First-principles data

La3SbN2 in Cmcm by HSE06 -> calculated E_gap 1.4 eV